Calculated properties

Compound  Space group  Case  Method  Energy relative to the unstrained cell [meV/atom]  Uniaxial stress, positive in tension [GPa]
IrCo3Si4  R3  +2% uniaxial strain along [0001], other dimensions held  GFN1-xTB (tight binding)  3.490  4.330